First-principles data

According to DFT-PBEsol, GaN (wurtzite), Fe content 4.17% of cation sites (fully relaxed, single Ga46Fe2N48 SQS) (remark: the same calculation in r2SCAN+rVV10 missed its lab check) has an optical permittivity perpendicular to c of 6.15 and an optical permittivity along c of 6.36.